R3m NiS (11-20) grown on R-3m RbErS2 (10-14)
functional: r²SCAN+rVV10
remark: this method failed a lab check: work of separation
work of separation: 0.492 J/m²